First-principles data

Task: estimate the r2SCAN result for an O atom (bonded to 2 In and 1 Ga; 1.94 Å from the defect) at an O vacancy (charge +2; the missing O was bonded to 1 In and 2 Ga; nearest metals Ga at 1.9 Å, Ga at 2.0 Å, In at 2.6 Å, In at 3.0 Å and Zn at 3.5 Å) in underdense amorphous InGaZnO4 of density 5.24 g/cm³ (remark: such values missed their lab check; a learned potential made the glass).
Answer: ¹⁷O QCC (C_Q) 5.63 MHz and quadrupolar asymmetry parameter ηQ 0.32

Q: What does r2SCAN give for an O atom (bonded to 4 Zn; 3.97 Å from the defect) at an O vacancy (charge +2; the missing O was bonded to 4 Zn; nearest metals Zn at 2.1 Å, Zn at 2.5 Å, Zn at 2.6 Å, Zn at 2.7 Å and Zn at 3.7 Å) in amorphous In-Zn oxide (In:Zn = 1:5) (remark: such values missed their lab check; a learned potential made the glass; includes a lasting rearrangement of the glass)?
A: The ¹⁷O QCC (C_Q) is 2.54 MHz and the quadrupolar asymmetry parameter ηQ is 0.51.

Task: estimate the r2SCAN+rVV10 result for the reaction BH3(g) → BH2* + H* (dissociative adsorption; BH2 goes to the Ge atom and H to the Si atom) at the two atoms of one dimer (bare Si and bare Ge) on Si(001)-(2×1) with all other surface sites capped by H (A = 2.36 nm² per surface cell).
Answer: transition-state interatomic distance of the B–Ge bond made in the reaction 2.03 angstrom, transition-state interatomic distance of the H–Si bond made in the reaction 1.52 angstrom, TS bond length of the B–H bond that is cleaved 1.86 angstrom and lower bound on the size of the imaginary frequency along the reaction coordinate at the TS 353 cm-1

Q: What does ωB97M-V/SMD//B3LYP-D4 give for the intermediate in the aqueous cleavage of the Al-N bond of Al(OH)2(H2O)-NHAl(OH)2(H2O) (a cluster model of AlN) by NH3 (3 further explicit waters, etchant at 1 mol/L, a path on which the metal first binds the new group; at this point: with the bond whole and a new group other than water on the metal)?
A: The WBI of the Al–N bond to the leaving group is 0.44, the IAO-derived charge of the aluminum center is 1.47 e and the IAO partial charge of the leaving nitrogen atom is -1.05 e.